Computed values

Within r2SCAN+rVV10 with HSE06 band edges, H at an interstitial site in antifluorite disodium selenide is found to have a donor level (+/0) above Ev of 1.68 eV and a donor level (+/0) below Ec of 1.36 eV. Within r2SCAN with HSE06 band edges, an As antisite on the Sc site in zircon-type scandium orthoarsenate (remark: further charges may be stable) is found to have a N_unpaired (q = +2) of 0.00, a N_unpaired (q = +1) of 1 and a N_unpaired (q = 0) of 0.00. Within r2SCAN with HSE06 band edges, interstitial O in monoclinic AuAsO4 (C2/c, monoclinic) (assuming phase equilibrium with the bulk decomposition products) (remark: further charges may be stable) is found to have an E_form (EF at midgap) of 2.23 eV. Within r2SCAN with HSE06 band edges, Cl on O's site in LiNbO2 (R3m) (site 3a at 0 0 0.42) (remark: further charges may be stable) is found to have a ZPL position for hole capture by a center of charge 0 of 1.52 eV, a relaxation energy for hole capture in charge state 0 of 0.22 eV, an avg. phonon energy (h⁺ capture at q = 0) of 57 meV, a lower bound to the Huang-Rhys S factor for hole capture at a centre in charge state 0 of 3.9, a ΔEb (classical, nonradiative hole capture, q = 0) of 1.91 eV and an emission peak energy for radiative hole capture in charge state 0 of 1.30 eV.